## AsTe in #164
r²SCAN+rVV10 results
states at the Fermi level per eV per atom of its element (As 4s): 0.005
states at the Fermi level per eV per atom of its element (As 4p): 0.046
states at the Fermi level per eV per atom of its element (Te 5s): 0.004
states at the Fermi level per eV per atom of its element (Te 5p): 0.029